Within HSE06, Zn2Mg2S3Te (Amm2) (remark: without LO-TO splitting) is found to have a top zone-centre optical mode of 381 cm-1.

Zn2InGa (P4/mmm) was studied in SG4, where its softest optical mode frequency at q = 0 (negative if unstable) equals 30.96 cm-1.

Within HSE06, HgPb5Se3Te3 (P3m1) (remark: without LO-TO splitting) is found to have a top zone-centre optical mode of 139 cm-1.

Within PET-OMAD-S (machine-learned potential), Cu2LiKBr4 (I222) is found to have an average volume per atom of 26.7 Å³/atom.

Measurements on Bi2O2Se (I4/mmm) find a Poisson's ratio of 0.36, a longitudinal speed of sound of 3541 m/s and a transverse speed of sound of 1637 m/s. Bi2O2Se (I4/mmm) was studied in r²SCAN, where its C33 equals 128.3 GPa, its C44 equals 9.52 GPa, its Poisson's ratio (Voigt–Reuss–Hill average) equals 0.357, its isotropic aggregate V_P equals 3.623 km s⁻¹, its transverse acoustic velocity v_T in polycrystalline form equals 1.707 km s⁻¹ and its Debye characteristic temperature from elastic data equals 215.7 K.

Within PET-OMat-S (machine-learned potential), Sn2Au (Fm-3m) (remark: without LO-TO splitting) is found to have a top zone-centre optical mode of 94 cm-1.

Within MACE-MPA-0 (machine-learned potential), InCuIrZr (F-43m) is found to have an isotropic aggregate V_P of 4.154 km s⁻¹, a transverse acoustic velocity v_T in polycrystalline form of 1.816 km s⁻¹ and a Debye characteristic temperature from elastic data of 236.0 K.

Within r²SCAN+SOC, ScNbP2 (R-3m) is found to have an electronic density of states near the Fermi level (within about 0.2 eV) of 0.371 states/eV per atom and a ⟨v_F⟩ of 4.925 10⁵ m/s.